Computed values

* GaN(10-10) with coadsorbed NH2 and H, one on each first-layer Ga and N atom, respectively, Cl atom (bonded to Hf; accepting an H bond from N; one of 2 alike) of intact adsorbed HfCl4, coverage 1.01 per nm²: HSE06 ΔSCF on r2SCAN+rVV10 geometries (remark: not checked against measurements) ΔBE(Cl 2p3/2) vs. Cl bonded to Hf in HfCl4(g) -3.41 eV
* the aqueous cleavage of the Sc-N bond of ScF2(H2O)-NHSc(OH)2(H2O) (a cluster model of ScN) by OH⁻, 3 further explicit waters, etchant at 1 mol/L, hydrolysis: r2SCAN-D4/SMD//B3LYP-D4 (remark: this method missed its lab check; includes the metal's uptake of water; the metal may hold too few waters; forms with a further bridge, which can be much lower, were left out) G(reactant complex) − G(separated reactants) at 25 °C -102.1 kJ mol⁻¹, Gibbs energy of the transition state relative to the separated reactants (Sc-N breaking and H transfer, 25 °C) -58.8 kJ mol⁻¹, G_rel of the product complex (25 °C, reference: infinitely separated reactants) -161.2 kJ mol⁻¹
* Cd-doped BAs (F-43m, 3.12% of B sites substituted, 1.1×10²¹ cm⁻³), periodic array of neutral dopants, at the undoped r2SCAN lattice, no spin-orbit coupling: DFT-r2SCAN (remark: not checked against measurements; the mass is rough, as the band is strongly mixed) doped-to-undoped band velocity ratio at the Fermi surface, corrected for supercell band folding 0.89
* unpassivated Cu2O(111) surface, reaction Cu* + BBr3(g) → [1 B in Cu's place, with 2 Br adsorbed]* + CuBr(g) at a top Cu atom (originally bonded to 1 O), 1.24 nm² cell: HSE06-D3(BJ)//r2SCAN+rVV10 (remark: not checked against measurements; another spin state is close in energy; its electronic state is in doubt) reaction energy for the conversion step -2.61 eV